Calculated properties

When a vacant O site near the amorphous Al2O3/monolayer WSe2 interface (4.3 Å from interface 2 in a-Al2O3, coordinated by 3 Al) is calculated with TASK (remark: one site in one model; shallow levels aren't counted; includes a wider rearrangement of the stack; the defect moves or rebonds away from this site; a lower structure may be missing), the charge state stable throughout the bandgap of single-layer WSe2 is 2 e.